Computed values

Compound & Space group & Case & Method & Remark & Result \\
\hline
KCsO$_2$Cl & No. 8 & fixed CsRbO$_2$Cl cell & LAK & - & DOS within ~0.2 eV of E$_F$ 1.842 states/eV per atom \\
Cu$_2$AgSiS$_4$ & No. 121 & - & DFT-r2SCAN & - & volume 19 Å³/atom \\
TaZrScO$_6$ & No. 102 & +2.4% (001) biaxial strain & DFT-HSE06 & - & calculated energy gap 4.9 eV \\
Al$_2$Sr$_3$As$_3$P & No. 5 & uniaxial strain ε = +2.4% along [100] & GLLB-SC & - & calculated E$_g$^dir 2.510 eV \\
BaLi$_2$SiS$_4$ & No. 121 & - & DFT-PBEsol & - & volume 21 Å³/atom \\
In4Ga3N7 & R3m & - & DFT-PBEsol & - & ΔE$_f$ -0.2 eV per atom \\
SrCaSb4 & P-1 & +0.5% biaxial strain in the (001) plane & PET-OMat-S (machine-learned potential) & - & volume 31 Å³/atom \\
MoP$_4$ & No. 12 & - & vdW-DF3-opt1 & - & ΔE$_f$ -0.3 eV per atom \\
Cd$_3$Mg$_3$Se$_5$Te & No. 156 & uniaxial strain ε = -2.4% along [0001] & DFT (LDA) & - & volume 27 Å³/atom \\
Cu$_4$TiSc$_3$ & No. 123 & - & SOGGA & doubtful: it includes the strain energy of another functional's geometry & ΔE$_f$ -0.2 eV per atom \\
CsLiZnO2 & I-4m2 & - & DFT-HSE06 & doubtful: it includes the strain energy of another functional's geometry & ΔE$_f$ -1.6 eV per atom \\
Al$_5$Ba & No. 191 & - & DFT (LDA) & - & DOS within ~0.2 eV of E$_F$ 0.444 states/eV per atom \\
TaRh7 & Fm-3m & - & rev-vdW-DF2 & - & volume 14 Å³/atom \\
ZrNiF$_6$ & No. 225 & - & AM05+U & - & largest local magnetic moment (spin contribution) 1.854 μ_B \\
LaCoNiGa5 & Imm2 & - & DFT-PBEsol & - & polycrystalline longitudinal sound velocity 4.743 km/s; polycrystalline shear wave velocity 2.628 km/s; Θ$_D$ (elastic) 342.6 K \\
NbRu5Si4 & P4/mmm & - & BEEF-vdW & - & ΔE$_f$ -0.6 eV per atom \\
MoHfS$_3$Te & No. 156 & - & r2SCAN+rVV10 & without LO-TO splitting & highest Γ-point phonon frequency 347 cm⁻¹ \\
PtSn$_2$S$_4$Se$_2$ & No. 12 & +1% (100) biaxial strain & GW (G0W0 from HSE06) & - & calculated energy gap 1.5 eV \\
Cu$_2$PtMn & No. 139 & - & DFT-r2SCAN & - & volume 13 Å³/atom \\
CsNaSeF6 & P312 & +2% biaxial strain in the (0001) plane & DFT-PBEsol & - & calculated energy gap 4.4 eV \\
Au$_2$Pd$_3$Sr & No. 65 & - & DFT-r2SCAN & - & lattice parameter along the a axis 5.519 Å; unit cell dimension b 9.562 Å; lattice parameter c 4.471 Å; crystallographic density D$_x$ 11.27 g/cm³; nearest-neighbor distance averaged over all atoms 2.818 Å; avg. distance from Sr to its 18 NNs 3.430 Å \\
CdPdTi$_6$ & No. 200 & - & DFT-HSE06 & - & wavenumber of the lowest-lying optical phonon at the Brillouin zone centre (negative if imaginary) 127.3 cm⁻¹ \\
Mg$_2$Cd$_3$SSe$_4$ & No. 160 & - & SevenNet-l3i5 (machine-learned potential) & - & volume 28 Å³/atom \\
Be$_3$MgP$_2$N$_6$ & No. 1 & - & DFT (LDA) & doubtful & electron effective mass m* 0.68 m₀ \\